Calculated properties

RPBE predicts that In diffusion along the coincidence interface of Cu(111) with β-Si3N4(0001) (matched at 9:1 surface cells, rotated by 0°, Si3N4 strained by -0.3% and -0.3%) (remark: the same calculation in r2SCAN missed its lab check; an idealized interface) has a migration barrier of the pair of substitutional In and a vacancy on Cu sites (along [-101]) of 1.22 eV, a migration barrier of the pair of substitutional In and a vacancy on Cu sites (along [1-21]) of 1.22 eV, a migration barrier of the In interstitial or interstitialcy (along [-101]) of 1.59 eV and a migration barrier of the In interstitial or interstitialcy (along [1-21]) of 1.59 eV.
r²SCAN gives boundary diffusion of In along the commensurate (coincidence) Cu(111)/3C-SiC(111) interface, Si termination (periodic interface cell with 13:9 surface cells, 13.9° between the lattices, SiC strain -1.4% × -1.4%) (remark: this method missed its lab check; an idealized interface) a migration barrier of the pair of substitutional In and a vacancy on Cu sites (along [-101]) of 0.85 eV and a migration barrier of the pair of substitutional In and a vacancy on Cu sites (along [1-21]) of 0.85 eV.